Calculations on HfZr$_{2}$CN$_{2}$(010) (Imm2) (film thickness 6.9 Å) with PET-OMAD-S (machine-learned potential) yield a surface energy per unit area of 1.61 J m⁻².
With PBE, we obtain for the (11-20) surface of Hg2SSe (P3m1) (8.7 Å film) a surface energy per unit area of 0.11 J m⁻².
With PBEsol, we obtain for the (110) surface of galena (PbS) (film thickness 8.3 Å) a surface energy per unit area of 0.35 J m⁻².
With PET-OMat-S (machine-learned potential), we obtain for the (010) surface of MgCd2ZnTe4 (Cm) (6.9 Å film) a surface energy per unit area of 0.24 J m⁻².
With LDA, we obtain for FeB-type TiSi(001) (film thickness 4.9 Å) a surface energy per unit area of 2.79 J m⁻².
Calculations on Zr$_{2}$Ni(101) (I4/mcm) (film thickness 4.0 Å) with EAM (force field) yield a surface energy per unit area of 1.96 J m⁻².
Calculations on Mg$_{2}$Be$_{4}$P$_{3}$N(010) (Cm) (film thickness 5.3 Å) with MACE-MPA-0+D3(BJ) (machine-learned potential) yield a surface energy per unit area of 1.20 J m⁻².
With MACE-MPA-0 (machine-learned potential), we obtain for Mg$_{5}$ZnO$_{6}$(100) (C2/m) (film thickness 12.7 Å) a surface energy per unit area of 0.71 J m⁻².